{"compound": "InGaZnO4 in the amorphous phase", "system": "Ga atom (neighbours O at 1.82, 1.83 and 1.83 Å; H at 1.66 Å; nearest metal Ga at 2.84 Å; 1.66 Å from the defect) at an O vacancy holding one H (charge 0; as H on metal; the missing O was bonded to 1 Ga and 2 Zn; nearest metals Zn at 1.9 Å, Ga at 1.9 Å, Zn at 2.2 Å, Ga at 2.8 Å and Zn at 2.9 Å)", "method": "HSE06 on r2SCAN geometries", "remark": "not checked against measurements; a learned potential made the glass; the structure isn't a minimum in HSE06; this method's Ga and In couplings were 30 to 70% too small in two measured radicals; the isotropic part lacks core polarization; this form is never the stable one in HSE06", "isotropic hyperfine parameter for ⁶⁹Ga [MHz]": 195, "⁶⁹Ga principal hyperfine coupling (smallest in magnitude) [MHz]": 183, "intermediate-magnitude principal component of the gallium-69 hyperfine interaction [MHz]": 183, "principal ⁶⁹Ga HFCC (largest in magnitude) [MHz]": 220}
{"compound": "SiCl4 adsorbed on fluorinated rutile GeO2(110), with 5.6 terminal F and 5.6 bridging F per nm²", "system": "coverage 0.93 per nm², intact", "method": "rev-vdW-DF2//r2SCAN+rVV10", "remark": "not checked against measurements; depends on the slab's thickness", "electronic adsorption energy ΔE_ads, exothermic negative [eV]": -0.31}
{"compound": "a-InZnO (In:Zn = 1:1)", "system": "O atom (bonded to 3 In; to 4 In without the defect; 1.36 Å from the defect) at interstitial H (charge +1; as a hydroxyl; nearest metals In at 2.6 Å, In at 2.6 Å, In at 2.7 Å, In at 2.8 Å and In at 2.8 Å)", "method": "r²SCAN", "remark": "not checked against measurements; a learned potential made the glass; includes a lasting rearrangement of the glass; without the cell's charged background, about 0.2 eV higher per unit of positive charge; with the core hole its sign may differ", "initial-state O 1s core-level shift (CLS) from the mean O binding energy in the defect-free film [eV]": 0.38, "initial-state O 1s core-level binding energy shift relative to the same atom in the defect-free structure [eV]": -0.35}
{"compound": "a-GaZnO (Ga:Zn = 5:1)", "system": "O atom (bonded to 1 Ga and 3 Zn; 2.79 Å from the defect) at interstitial H (charge -1; as H on metal; nearest metals Zn at 1.7 Å, Ga at 1.7 Å, Zn at 3.1 Å, Ga at 3.2 Å and Zn at 3.2 Å)", "method": "LAK on r2SCAN geometries", "remark": "such values missed their lab check; a learned potential made the glass; usually not the lowest form at this charge; includes a lasting rearrangement of the glass", "electric quadrupole coupling constant C_Q of the O-17 nucleus [MHz]": 3.90}
{"compound": "thermal ALD cycle TaI5 → purge → SiH4 → purge for TaSi2 on the Si-terminated (10-12) surface of TaSi2", "system": "doses: 10 Pa for 2 s then 100 Pa for 10 s, with 5 s purges", "method": "a mean-field microkinetic model on rev-vdW-DF2 (worse than guessing on published processes)", "remark": "this model missed its lab check; growth from the precursor alone may be false; whether it grows is reversed if a metal atom can join or leave the film with one halogen; saturation is unsure, as dense layers rebuild the surface; no growth of TaSi2; that may be false, as this functional puts deposition too far uphill; the outcome rests on a by-product's vapour pressure, which is very unsure", "net Si GPC at 200 °C [atoms/nm²]": 0.047, "net Ta GPC at 200 °C [atoms/nm²]": 0.024}
{"compound": "Ru(0001) (clean surface)", "system": "reaction Ru(chd)(CO)3 → C9H7O3Ru* + H* (by C-H scission; Ru(chd)(CO)3 = tricarbonyl(1,3-cyclohexadiene)ruthenium) at a full inhibitor layer of acetic acid (bound by AcOH → C2H3O2* + ½ H2; 7.6 per nm²), less one molecule per cell,, 1.57 nm² periodic slab, gas held at 10 Pa", "method": "transition-state theory on r2SCAN+rVV10", "remark": "not checked against measurements; a product has no bond to the surface, and might desorb; with estimated vibrations", "decadic logarithm of the reverse reaction rate constant, k in s⁻¹, at 250 °C": 3.4}
{"compound": "reaction Rh(C2H4)(Cp)* → Rh(C2H4)* + (Cp)* on Rh(111)", "method": "harmonic transition-state theory on optB88-vdW//rev-vdW-DF2", "remark": "the same calculation in rev-vdW-DF2 missed its lab check on barriers; DFT didn't follow the whole path", "log10(k1/s⁻¹), forward step, T = 200 °C": 11.7, "log10(k1/s⁻¹), forward step, T = 300 °C": 11.9, "log10(k1/s⁻¹), forward step, T = 400 °C": 12.1, "300 °C reverse rate constant per site at unit coverages, log10(k/s⁻¹)": 8.0}
{"compound": "gas-phase reaction MoF5(OMe) → MoF5 + OMe", "method": "ωB97M-V//PBE0-D3(BJ)", "remark": "not checked against measurements; unsure, as CCSD(T) disagrees", "BDE_298 [kJ/mol]": 240.5, "ΔGr at 298 K and 1 bar [kJ/mol]": 187, "ΔGr at 500 K and 1 bar [kJ/mol]": 149, "ΔGr at 700 K and 1 bar [kJ/mol]": 113}
{"compound": "H-covered Si(001)-2×1", "system": "reaction SiH3(g) + H* → SiH4(g) (abstraction by a radical) at a surface Ge atom next to Si, surface cell area 2.36 nm²", "method": "HSE06-D3(BJ)//r2SCAN+rVV10 with a ωB97M-V cluster correction", "remark": "not checked against measurements", "reaction energy ΔE, separated reactants → separated products [eV]": -0.92, "E_rxn with the gaseous product still adsorbed, relative to the separated reactants [eV]": -1.22, "desorption energy of the gas-phase product [eV]": 0.30}
{"compound": "one adsorbed Bi atom on an Mo(110) substrate", "method": "r2SCAN+rVV10", "d(ad–Mo), shortest, most stable site [Å]": 2.80, "adatom height at the lowest-energy site, relative to the outermost atom of the clean surface [Å]": 2.26, "QTAIM (Bader) charge at the minimum-energy site [e]": -0.29, "absolute Hirshfeld spin moment of the adatom at its most stable site [μ_B]": 0.00}
{"compound": "a-Si3N4 with 4.3 NH2/nm² and 4.3 NH/nm²", "system": "reaction [C2H3O2]* + MoO2Br2 → Br* + [C2H3O2]MoO2Br at a full inhibitor layer of acetic acid (bound by AcOH + NH2* → C2H3O2* + NH3; 4.3 per nm²), less one molecule per cell,, 1.16 nm² surface unit cell", "method": "optB88-vdW//r2SCAN+rVV10", "remark": "not checked against measurements; from a constrained structure, not a true saddle; its edge-sharing tetrahedra may be unusually reactive; one patch of a glass that a learned potential made; the slab has a lower form", "ETS − E(separated reactants) [eV]": 0.70, "Ea from the adsorbed state [eV]": 2.01}
{"compound": "amorphous SiO2 with 4.1×10¹⁴ OH/cm²", "system": "reaction tBuCOOH → O2CtBu* + H* (by O-H scission, opening one of the surface's Si-O bonds; tBuCOOH = pivalic acid), 1.45 nm² surface unit cell", "method": "HSE06-D3(BJ)//r2SCAN+rVV10", "remark": "r2SCAN+rVV10 missed its lab check on barriers; one patch of a glass that a learned potential made; the slab has a lower form", "Ea from the adsorbed state [eV]": 1.33, "ETS − E(separated reactants) [eV]": -0.03}
{"compound": "Cu(111) (clean surface)", "system": "bis(ethylcyclopentadienyl)ruthenium adsorbed on a full inhibitor layer of benzotriazole (bound by benzotriazole → C6H4N3* + ½ H2; 4.7 per nm²), less one molecule per cell,, 1.48 nm² periodic slab, gas held at 10 Pa", "method": "transition-state theory on r2SCAN+rVV10", "remark": "not checked against measurements; with estimated vibrations", "log₁₀ of the equilibrium fractional surface coverage of the undissociated molecule at 250 °C, reactions excluded": -8.6}
{"compound": "gas-phase dissociation MoCpF2⁻ → MoCpF⁻ + F", "method": "ωB97M-V//ωB97X-D3(BJ)", "remark": "not checked against measurements", "0 K dissociation energy [eV]": 5.61}
{"compound": "pseudomorphic Au overlayer on Zn(0001)", "method": "RPBE", "remark": "the same calculation in r2SCAN+rVV10 missed its lab check on wetting", "energy per atom to add ML 1, referenced to strain-free bulk metal (negative if wetting) [eV]": 0.10, "difference in surface energy between the 1 ML-covered and clean substrate, film atoms referenced to the bulk metal [J/m2]": 0.25, "first-layer binding energy per atom with respect to isolated gas-phase atoms (positive if bound) [eV]": 2.36, "energy per film atom to move the first monolayer from on top of the substrate to just below its top layer [eV]": 0.01}
{"compound": "isolated neutral Sc–Y atom pair", "system": "collision treated classically, repulsive wall only, lowest state found, as a function of relative translational energy", "method": "scalar-relativistic PBE0", "remark": "not checked against measurements", "σMT(E = 100 eV) [Å²]": 4.14, "σMT(E = 300 eV) [Å²]": 2.51, "σMT(E = 1000 eV) [Å²]": 1.29, "σMT(E = 3000 eV) [Å²]": 0.624}